Computed values

Compound & System & Method & C_Q(⁶⁹Ga) [MHz] & Spin-up minus spin-down electron count in the atom's Voronoi cell [electrons] \\
\hline
alpha-gallium(III) nitride & Cd-Li pair (Cd_Ga–Liᵢ), charge +1, spin 1/2, about Cs symmetry, nucleus: Ga with 4 N at 1.94 Å, 1.94 Å from the atom with the most spin, mean of 2 alike & PBEsol on HSE06 geometries & 6.60 & 0.000 \\